Computed values

YGaAl4N6 (Cm), Pb substituting for Al (site 2 of 4), 1 in 8
functional: DFT (PBE)
substitutional energy: 5.05 eV

(110) tetragonal CoFe2Mn surface (P4/mmm), 5.9 Å film
functional: MEAM (force field)
surface formation energy: 2.06 J/m^2

Hf2V2CN3 (C2/m)
functional: DFT (PBEsol)
shortest nearest-neighbor distance: 2.007 Å

TaNbVN3 (P3m1), neutral Nb-on-V antisite, 24-atom cell
functional: DFT (PBE)
near-Fermi-level density of states (DOS, window half-width ≈ 0.4 eV): 0.139 states/eV per atom

monoclinic O3ScY (C2/m)
functional: SevenNet-l3i5 (machine-learned potential)
enthalpy of formation: -3.45 eV atom⁻¹

Mo3ReS8 (Pmm2), neutral Mo interstitial, 24-atom cell
functional: GFN1-xTB (tight binding)
remark: doubtful: the cells may differ in a second way, such as a distortion that only some of them made, so their differences needn't come from the stated change
near-Fermi-level density of states (DOS, window half-width ≈ 0.4 eV): 0.534 states/eV per atom

LiSbSe2 (P21/m)
functional: DFT (PBE)
bulk modulus B_0: 24 GPa

rhombohedral ordered InP0.5Sb0.5 (R3m), neutral point defect V_In (next to 1 P and 3 Sb), 32-atom cell, from the pure elements
functional: PBEsol+D3
remark: doubtful: it includes the strain energy of another functional's geometry
formation enthalpy: 1.75 eV

(110) tetragonal ordered Ta0.5Nb0.5C surface (P4/mmm), 6.7 Å film
functional: PBE+SOC
remark: doubtful
near-Fermi-level density of states (DOS, window half-width ≈ 0.2 eV): 0.399 states/eV per atom

(010) monoclinic ordered In0.25Ga0.75P surface (Cm), 9.8 Å film
functional: PBE+D3(BJ)
ionization potential: 5.26 eV

(11-20) rhombohedral CSi4 surface (R3m), 7.0 Å film
functional: DFT (r2SCAN)
work function: 5.02 eV

(11-20) rhombohedral ordered Cd0.4Zn0.6S0.6Te0.4 surface (R3m), 4.2 Å film
functional: DFT (PBE)
surface formation energy: 0.12 J/m^2